compound  symmetry  case  theory  lowest optical phonon at the zone centre (negative if imaginary) [cm⁻¹]  mean electronic relative permittivity
MgZnO2  P3m1  +3% biaxial strain in the (11-20) plane, other dimensions held  PBEsol  131.1  3.912